We ran r2SCAN+rVV10 on a freestanding (011)-oriented monoclinic ZrO<sub>2</sub> (P21/c) thin film with a thickness of 8 cation layers (NH<sub>3</sub> adsorbed on both faces, 1 per 38 Å² on each) (remark: not checked against measurements) and found that its E<sub>surf</sub> (mean of both faces, relative to the crystal and free NH3 at 0 K) is 1.10 J/m^2, its ΔE vs. bulk m-phase (P21/c) and free NH<sub>3</sub> at 0 K is 324.9 meV per cation and its integral adsorption energy per NH<sub>3</sub>, starting from the uncovered film (negative for exothermic uptake) is -1.666 eV.
We ran PBEsol on r2SCAN+rVV10 geometries on a freestanding (010)-oriented monoclinic Hf<sub>0.5</sub>Zr<sub>0.5</sub>O<sub>2</sub> (P21/c) thin film with a thickness of 6 cation layers (alternately stacked hafnium and zirconium planes, uncoated) (remark: not checked against measurements) and found that its E<sub>surf</sub> (mean of both faces) is 1.40 J/m^2, its E − E(bulk monoclinic P21/c) is 385.7 meV per cation and its size of the vacuum-level shift from one face to the other is 0.02 eV.
We ran LDA on r2SCAN+rVV10 geometries on a freestanding AlN thin film with (100) surfaces and 8 cation layers derived from the Fm-3m rocksalt structure (nothing adsorbed on either face) (remark: not checked against measurements) and found that its E<sub>surf</sub> (mean of both faces) is 1.71 J/m^2, its energy referenced to the bulk hexagonal wurtzite (P63mc) crystal is 404.5 meV per cation, its energy of the crystal that it was cut from relative to the bulk wurtzite (P63mc) phase is 188.1 meV per cation and its size of the vacuum-level shift from one face to the other is 0.00 eV.
When a Pca2_1 HfO<sub>2</sub> (110) slab in vacuum (8 cation layers) (polar axis along c, under -1.5% biaxial strain, clean surfaces) is calculated with r2SCAN+rVV10 (remark: not checked against measurements), the E<sub>surf</sub> (mean of both faces, relative to the equally strained crystal) is 2.17 J/m^2, the energy relative to the unstrained bulk monoclinic (P21/c) phase is 666.2 meV per cation, the energy of the corresponding bulk at the same strain with respect to unstrained monoclinic (P21/c) bulk is 67.5 meV per cation and the size of the vacuum-level shift from one face to the other is 0.01 eV.
When a (0 2 1) slab of orthorhombic zirconium silicide (ZrSi<sub>2</sub>) (Cmcm) (outer planes as cut: Zr/Zr/Si/Si at depths of 0.0/0.3/0.9/1.3 Å, axes: 3.7 × 14.8 × 3.7 Å) is calculated with optB88-vdW//rev-vdW-DF2 (remark: not checked against measurements), the E<sub>surf</sub> (at mid-range chemical potentials) is 2.50 J/m^2.
When free-standing α-Al<sub>2</sub>O<sub>3</sub> in the corundum structure (R-3c, (0001) slab, thickness = 6 cation layers) (hkl relative to a 4.8 Å × 4.8 Å × 13.0 Å cell, unpassivated) is calculated with LDA on r2SCAN+rVV10 geometries (remark: not checked against measurements), the E<sub>surf</sub> (mean of both faces) is 2.03 J/m^2, the energy relative to the bulk α (corundum, R-3c) phase is 411.8 meV per cation and the size of the vacuum-level shift from one face to the other is 0.01 eV.
We ran r2SCAN+rVV10 on a free-standing (0001) film of 4 cation layers cut from α (corundum, R-3c) Ga2O3 (indexed on a 5.0 × 5.0 × 13.4 Å cell, bare) (remark: not checked against measurements) and found that its E<sub>surf</sub> (mean of both faces) is 1.50 J/m^2, its energy relative to the bulk β (C2/m) phase is 503.6 meV per cation, its energy of the crystal that it was cut from relative to the bulk β (C2/m) phase is -1.3 meV per cation and its size of the vacuum-level shift from one face to the other is 0.00 eV.
We ran r2SCAN+rVV10 on an isolated slab of 10 cation layers cleaved from bulk rutile TiO<sub>2</sub> (P42/mnm) along the (001) plane (under +2% biaxial strain, clean surfaces) (remark: not checked against measurements) and found that its E<sub>surf</sub> (mean of both faces, relative to the equally strained crystal) is 1.64 J/m^2 and its size of the vacuum-level shift from one face to the other is 0.03 eV.
When a (2 2 3) slab of nickel silicide (NiSi<sub>2</sub>) (fluorite structure, unreconstructed, terrace ending in a whole Si-Ni-Si layer, vicinal to (111), lowest-energy edge termination in PBEsol at midway chemical potentials, whose least coordinated atom is Si with 5 neighbours, stoichiometric) is calculated with r2SCAN+rVV10 on rescaled PBEsol geometries (remark: not checked against measurements), the E<sub>surf</sub> is 1.52 J/m^2.
We ran optB88-vdW//rev-vdW-DF2 on a (1 0 1) slab of orthorhombic nickel silicide (Ni<sub>2</sub>Si) (Pnma) (outer planes as cut: Ni/Si/Si/Ni at depths of 0.0/0.3/1.1/1.3 Å, axes: 5.0 × 3.7 × 7.0 Å) (remark: not checked against measurements) and found that its E<sub>surf</sub> (at mid-range chemical potentials) is 2.08 J/m^2.